First-principles data

Mn$_3$Nb$_6$O$_{11}$ (P-3m1, trigonal), double counting: following, bands: pbesol, kelvin: 600, wavelength: 633 / PBEsol+DMFT at 600 K with no U on the anions, paramagnetic, at long wavelengths / long-wavelength index of refraction from dynamical mean-field theory: 3.46
Rb2As3 (Fmmm) / HSE / calculated smallest valence-to-conduction band separation at the same k-point: 0.94 eV
Cs$_3$Rb$_6$Tl$_3$Re$_{12}$Te$_{29}$Se (R3, rhombohedral) / HSE / calculated VBM–CBM gap: 1.62 eV
NbMo$_4$Ge$_{10}$ (I4/mmm, tetragonal), spin-orbit: if heavy / r²SCAN / ρ(300 K) for 8 nm × 8 nm wire (r2SCAN, SOC-corrected where applicable): 43.1 micro-ohm cm